Relaxed structures from a DFT study of the aqueous cleavage of the Si-O bond of SiF-O at a corner of the cube Si8O12, whose other corners bear H (a cluster model of SiO2) by OH⁻; 3 further explicit waters

They can include metastable forms and fragments. Learned potentials proposed many of the starting structures.

The reactants' complex (1 F, 14 H, 16 O and 8 Si atoms, charge -1, singlet), relaxed in B3LYP-D4 in a continuum of water:
39
pbc="F F F"
F -1.38 2.556 1.623
Si -1.107 1.167 0.898
O -2.459 0.296 0.967
Si -3.304 -1.068 0.638
O -2.533 -2.328 1.323
Si -1.158 -3.19 1.497
O -0.717 -3.785 0.046
Si -0.345 -3.575 -1.528
O -1.562 -2.769 -2.258
Si -2.496 -1.439 -2.366
O -3.34 -1.268 -0.979
O -1.541 -0.131 -2.563
Si -0.317 0.832 -2.097
O 1.04 -0.049 -1.926
Si 1.814 -1.317 -1.248
O 1.019 -2.687 -1.641
O 1.789 -1.151 0.373
Si 1.012 -0.937 1.783
O 0.016 -2.198 2.046
O 0.099 0.428 1.677
O -0.697 1.484 -0.634
O 1.57 2.624 3.389
O 0.485 4.392 -0.61
O 3.504 1.717 -0.456
O 2.308 3.486 1.035
H -4.659 -0.951 1.165
H -1.372 -4.28 2.443
H -0.149 -4.87 -2.173
H -3.415 -1.561 -3.493
H -0.111 1.908 -3.06
H 3.187 -1.383 -1.734
H 1.959 -0.796 2.882
H 0.967 1.892 3.195
H 1.187 4.04 0.036
H -0.112 3.642 -0.748
H 3.032 2.412 0.121
H 2.993 1.689 -1.277
H 2.936 4.208 1.18
H 1.857 2.959 2.472

The products' complex (1 F, 14 H, 16 O and 8 Si atoms, charge -1, singlet), relaxed in B3LYP-D4 in a continuum of water:
39
pbc="F F F"
F 1.697 -1.851 2.68
Si 1.056 -0.893 1.543
O 0.384 -1.905 0.453
Si -0.715 -2.99 -0.043
O -2.13 -2.721 0.727
Si -3.339 -1.684 1.075
O -3.915 -1.048 -0.313
Si -3.627 -0.173 -1.659
O -2.626 -1.009 -2.636
Si -1.191 -1.752 -2.871
O -0.931 -2.799 -1.647
O -0.005 -0.644 -2.915
Si 0.731 0.698 -2.325
O -0.267 1.378 -1.222
Si -1.625 1.981 -0.576
O -2.918 1.235 -1.241
O -1.611 1.699 1.028
Si -1.592 0.631 2.261
O -2.763 -0.482 2.013
O -0.15 -0.113 2.325
O 2.153 0.347 -1.639
O 1.911 2.725 1.139
O 2.144 0.054 0.914
O 4.725 2.825 1.355
O 4.752 0.007 1.47
H -0.277 -4.359 0.226
H -4.411 -2.387 1.775
H -4.885 0.094 -2.351
H -1.229 -2.49 -4.132
H 0.951 1.611 -3.455
H -1.729 3.421 -0.807
H -1.848 1.33 3.517
H 1.589 3.026 0.276
H 1.941 1.733 1.064
H 2.179 0.198 -0.632
H 3.75 2.912 1.264
H 4.855 1.851 1.383
H 5.19 -0.422 0.72
H 3.777 -0.035 1.258

An intermediate (1 F, 14 H, 16 O and 8 Si atoms, charge -1, singlet), relaxed in B3LYP-D4 in a continuum of water:
39
pbc="F F F"
F -0.085 2.907 1.715
Si 0.288 1.671 0.537
O -0.685 2.485 -0.561
Si -1.653 2.099 -1.799
O -2.789 1.037 -1.292
Si -3.31 -0.402 -0.748
O -3.035 -1.537 -1.894
Si -1.822 -2.263 -2.71
O -1.073 -1.152 -3.636
Si -0.138 0.178 -3.795
O -0.862 1.447 -3.075
O 1.313 -0.121 -3.105
Si 1.762 -0.313 -1.528
O 1.641 -1.916 -1.154
Si 0.41 -2.785 -0.52
O -0.773 -2.902 -1.641
O -0.174 -2.063 0.818
Si -1.131 -0.91 1.481
O -2.512 -0.82 0.605
O -0.44 0.549 1.544
O 0.7 0.466 -0.63
O 1.922 2.033 0.747
O 1.579 -0.371 4.121
O 3.07 -0.245 1.814
O 0.397 2.167 4.359
H -2.323 3.313 -2.27
H -4.746 -0.341 -0.479
H -2.369 -3.321 -3.557
H 0.052 0.466 -5.216
H 3.163 0.092 -1.404
H 0.889 -4.124 -0.182
H -1.472 -1.341 2.838
H 2.773 0.6 1.403
H 0.805 1.276 4.275
H 2.154 -0.349 3.316
H 4.024 -0.142 1.949
H 2.184 -0.548 4.856
H 0.189 2.428 3.441
H 2.079 2.751 1.378
